First-principles data

Within LDA, Y₃BiO₄Se₂ in Amm2 (-1% biaxial strain in the (010) plane) is found to have a direction-averaged hole mass mh (harmonic mean) of 0.561 mₑ, a strain energy per atom of 2.057 meV/atom and an average in-plane stress (tensile positive) of -1.981 GPa.

Within GGA-PBEsol, ordered LiTa₀.₅Nb₀.₅O₃ in R-3 (+2% biaxial strain in the (0001) plane, other dimensions held) (remark: doubtful) is found to have a direction-averaged hole mass mh (harmonic mean) of 1.984 mₑ and a strain energy per atom of 7.393 meV/atom.

Within LDA, LaNbO₄ in P-4m2 (on the lattice of YNbO4) is found to have a direction-averaged hole mass mh (harmonic mean) of 1.248 mₑ.

Within LDA, MgLaScO₄ in I4mm (remark: doubtful) is found to have a direction-averaged hole mass mh (harmonic mean) of 2.951 mₑ.

ordered Ba₃Si₀.₅Ge₀.₅O₅ in I-42m (-0.5% biaxial strain in the (110) plane) was studied in r²SCAN (remark: doubtful), where its direction-averaged hole mass mh (harmonic mean) equals 1.225 mₑ.

Within GGA-PBEsol, monoclinic Ag₂CO₃ (-2.4% uniaxial strain along [010], other dimensions held) (remark: doubtful) is found to have a direction-averaged hole mass mh (harmonic mean) of 1.041 mₑ.

Within r²SCAN, KSbO₃ in R-3 (remark: doubtful) is found to have a direction-averaged hole mass mh (harmonic mean) of 5.246 mₑ.

Within GGA-PBE, HfSnO₄ in R-3m is found to have a direction-averaged hole mass mh (harmonic mean) of 1.135 mₑ.

Within GGA-PBE, W3MoO12 in Amm2 (+1.2% uniaxial strain along [010]) (remark: doubtful) is found to have a direction-averaged hole mass mh (harmonic mean) of 1.681 mₑ.

Within GGA-PBE, ordered Ba₀.₅Sr₀.₅Sb₂O₆ in P2/m (-2.25% biaxial strain in the (001) plane) (remark: doubtful) is found to have a direction-averaged hole mass mh (harmonic mean) of 2.774 mₑ and a strain energy per atom of 13.44 meV/atom.

Within r2SCAN+rVV10, ordered Mg₀.₅Zn₀.₅SiAs₂ in I-4 is found to have a direction-averaged hole mass mh (harmonic mean) of 0.222 mₑ.

Within r2SCAN+rVV10, HfPtS₄ in P2/m is found to have a direction-averaged hole mass mh (harmonic mean) of 0.657 mₑ.

tetragonal YOCl in P4/nmm was studied in mBJ, where its direction-averaged hole mass mh (harmonic mean) equals 1.264 mₑ.

Within rVV10, Ga₂NBr in P-6m2 is found to have a direction-averaged hole mass mh (harmonic mean) of 1.492 mₑ.

Within GLLB-SC, ordered ZnSe₀.₄Te₀.₆ in Cm is found to have a direction-averaged hole mass mh (harmonic mean) of 0.221 mₑ.

Within r²SCAN, a sheet of GaN is found to have a direction-averaged hole mass mh (harmonic mean) of 1.199 mₑ.

ordered PbZr₀.₅Ti₀.₅O₃ in Imm2 (+0.75% shear strain between [001] and [010]) was studied in GGA-PBEsol, where its direction-averaged hole mass mh (harmonic mean) equals 0.531 mₑ, its strain energy per atom equals -0.193 meV/atom and its shearing stress equals -0.077 GPa.

MgLaYO₄ in I4mm was studied in WC (remark: doubtful), where its direction-averaged hole mass mh (harmonic mean) equals 1.534 mₑ.

Within GGA-PBEsol, K₂WO₄ in C2/m (at 9 GPa) (remark: doubtful) is found to have a direction-averaged hole mass mh (harmonic mean) of 5.704 mₑ.

Pt₃ZnO₆ in Cmmm (+1.5% uniaxial strain along [100], other dimensions held) was studied in GGA-PBEsol (remark: doubtful: the gap is so narrow that the bands may be inverted), where its direction-averaged hole mass mh (harmonic mean) equals 0.887 mₑ.

BaPbSn₂O₆ in P4/mmm was studied in GGA-PBEsol (remark: doubtful), where its direction-averaged hole mass mh (harmonic mean) equals 1.545 mₑ.

ordered CdS₀.₂₅Se₀.₅Te₀.₂₅ in Pm (+2% biaxial strain in the (001) plane) was studied in SCAN, where its direction-averaged hole mass mh (harmonic mean) equals 0.242 mₑ, its strain energy per atom equals 4.659 meV/atom and its average in-plane stress (tensile positive) equals 1.317 GPa.

ordered Ga₁.₅Al₀.₅O₃ in Cm (-0.75% uniaxial strain along [001]) was studied in GGA-PBE (remark: doubtful), where its direction-averaged hole mass mh (harmonic mean) equals 3.485 mₑ.

YSc₂In₂N₅ in Imm2 was studied in GGA-PBEsol (remark: doubtful), where its direction-averaged hole mass mh (harmonic mean) equals 0.368 mₑ.